First-principles data

DFT (r2SCAN) predicts that Am2O2Cl (space group P-3m1) has an Am-6d N(E_F) per eV per Am atom of 0.15, an Am-5f N(E_F) per eV per Am atom of 2.47, an O-2p N(E_F) per eV per O atom of 0.17 and a Cl-3p N(E_F) per eV per Cl atom of 0.057.
r2SCAN+U+rVV10 gives ZnNi2O3(O2) (space group Pmmn, #59) a Zn-3d N(E_F) per eV per Zn atom of 0.015, a Ni-3d N(E_F) per eV per Ni atom of 0.19 and an O-2p N(E_F) per eV per O atom of 0.14.
DFT (r2SCAN) gives Co2Ni3Rh (space group C2/m, #12) a Co-3d N(E_F) per eV per Co atom of 0.73, a Ni-3d N(E_F) per eV per Ni atom of 1.02 and a Rh-4d N(E_F) per eV per Rh atom of 0.55.
DFT (r2SCAN) predicts that Mn2Fe3Ga3 (space group Pmmm) has a Mn-3d N(E_F) per eV per Mn atom of 0.64, a Fe-3d N(E_F) per eV per Fe atom of 0.58, a Ga-4s N(E_F) per eV per Ga atom of 0.034 and a Ga-4p N(E_F) per eV per Ga atom of 0.23.
DFT (r2SCAN) gives Ba2Pd2Al (space group C2/c) a Ba-5d N(E_F) per eV per Ba atom of 0.26, a Pd-4d N(E_F) per eV per Pd atom of 0.11 and an Al-3p N(E_F) per eV per Al atom of 0.38.
DFT (r2SCAN) predicts that MnNi4Pt (space group Cmmm, #65) has a Mn-3d N(E_F) per eV per Mn atom of 0.23, a Ni-3d N(E_F) per eV per Ni atom of 0.76 and a Pt-5d N(E_F) per eV per Pt atom of 0.30.
DFT (r2SCAN) predicts that Nb4W2Ge3C3 (space group C2/c) has a Nb-4d N(E_F) per eV per Nb atom of 0.67, a W-5d N(E_F) per eV per W atom of 0.79, a Ge-4s N(E_F) per eV per Ge atom of 0.030, a Ge-4p N(E_F) per eV per Ge atom of 0.23 and a C-2p N(E_F) per eV per C atom of 0.098.
DFT (r2SCAN) predicts that Ni3SnS4 (space group C2, #5) has a Ni-3d N(E_F) per eV per Ni atom of 0.34, a Sn-5s N(E_F) per eV per Sn atom of 0.013, a Sn-5p N(E_F) per eV per Sn atom of 0.032 and a S-3p N(E_F) per eV per S atom of 0.082.
DFT (r2SCAN) gives Ca2Pd4GeSb3 (space group P-4m2, #115) a Ca-3d N(E_F) per eV per Ca atom of 0.33, a Pd-4d N(E_F) per eV per Pd atom of 0.35, a Ge-4s N(E_F) per eV per Ge atom of 0.15, a Ge-4p N(E_F) per eV per Ge atom of 0.40, a Sb-5s N(E_F) per eV per Sb atom of 0.057 and a Sb-5p N(E_F) per eV per Sb atom of 0.61.
DFT (r2SCAN) predicts that rock-salt VC (space group Fm-3m) has a V-3d N(E_F) per eV per V atom of 0.92 and a C-2p N(E_F) per eV per C atom of 0.13.
DFT (r2SCAN) predicts that Ti3NbFe4 (space group P4/mmm, #123) has a Ti-3d N(E_F) per eV per Ti atom of 0.39, a Nb-4d N(E_F) per eV per Nb atom of 0.83 and a Fe-3d N(E_F) per eV per Fe atom of 0.61.
DFT (r2SCAN) predicts that Ca2NiAl4Ge2 (space group I4/mmm, #139) has a Ca-3d N(E_F) per eV per Ca atom of 0.47, a Ni-3d N(E_F) per eV per Ni atom of 0.19, an Al-3p N(E_F) per eV per Al atom of 0.11, a Ge-4s N(E_F) per eV per Ge atom of 0.019 and a Ge-4p N(E_F) per eV per Ge atom of 0.27.